formula  case  functional  remark  ¹¹⁵In quadrupolar coupling constant C_Q [MHz]
amorphous InGaZnO4 of low density (5.24 g/cm³)  In atom (bonded to 5 O; to 4 O without the defect; 3.98 Å from the defect) at an O vacancy (charge 0; the missing O was bonded to 1 In and 2 Zn; nearest metals Zn at 1.6 Å, In at 1.8 Å, Zn at 2.1 Å, Zn at 3.8 Å and In at 4.0 Å)  HSE06 on r2SCAN geometries  such values missed their lab check, which had only other elements; a learned potential made the glass  201